First-principles data

| Formula | System | Method | Remark | Result |
|---|---|---|---|---|
| HCOOH* → CHOH* + O* step on the (101̄5) facet of Ru precovered with 0.6 p-cymene per nm² | 1.69 nm² cell, cymene: p-cymene | r2SCAN+rVV10//rev-vdW-DF2 | the same calculation in rev-vdW-DF2 missed its lab check on clean surfaces' barriers; an adsorbed state may be short-lived; the barrier may be far too high, as the path may not begin at the reactant's lowest pose; the search may have missed a lower arrangement of the layer | forward barrier Ea,fwd, referenced to the adsorbed reactant 1.01 eV |
| the reaction N2H4* → NH2NH* + H* on Mo(110) precovered with 5.3 Cl per nm² | 1.12 nm² cell | RPBE//rev-vdW-DF2 | the layer rearranges into a higher form than its reference, and a lower one may exist | forward barrier Ea,fwd, referenced to the adsorbed reactant 0.77 eV; activation barrier for the back reaction starting from separately adsorbed products 1.60 eV; transition-state energy relative to that on the clean surface, both referenced to the gas phase 0.49 eV |
| surface reaction Si₂Cl₆* → SiCl₂SiCl₃* + Cl* on silicon-terminated CoSi₂(111) precovered with 3.6 CO/nm² | 1.12 nm² cell | r2SCAN+rVV10//rev-vdW-DF2 | the same calculation in rev-vdW-DF2 missed its lab check on clean surfaces' barriers | forward barrier Ea,fwd, referenced to the adsorbed reactant 1.42 eV; ETS − E(gas-phase reactant) 0.78 eV; transition-state energy relative to that on the clean surface, both referenced to the gas phase 0.46 eV |